[r²SCAN+rVV10] a-Si3N4, reaction Si-N + HF → Si-F + H-N of one molecule with one Si-N bond, representative scissile bond of 1.74 Å, attacked Si center 4-fold coordinated by N, departing N 3-fold by Si, angled 109° and 130° from that bond (remark: a learned potential made the glass; the molecule splits at another bond first; the attacked bond doesn't fully break): theoretical Γ-point electronic gap of the cell in the reaction's final state = 3.29 eV
[LAK] LuAu2 (I4/mmm), r2SCAN structure: a-axis ρ₀λ figure of merit in the constant-mean-free-path approximation = 16.6 ×10⁻¹⁶ Ω m², ρλ along the c axis at constant λ = 13.2 ×10⁻¹⁶ Ω m², ρλ (constant λ, from direction-averaged σ) = 15.3 ×10⁻¹⁶ Ω m²